Within LAK, Hf1 Ir1 Mn1 Rh1 (F-43m) (remark: doubtful: it includes the strain energy of another functional's geometry) is found to have a ΔEf of -0.9 eV atom⁻¹. Within r²SCAN, K2CAs2 (I4/mmm) (remark: doubtful: it relaxed to a cell whose proportions differ from the given one's by over 8%) is found to have a ΔEf of 0.0 eV atom⁻¹. Within HSE, ThSi2-type barium digermanide (remark: doubtful: it includes the strain energy of another functional's geometry) is found to have a ΔEf of -0.5 eV atom⁻¹. Within DFT-LDA, Mg1 S2 Sr1 (Pmmn) is found to have a ΔEf of -2.0 eV atom⁻¹.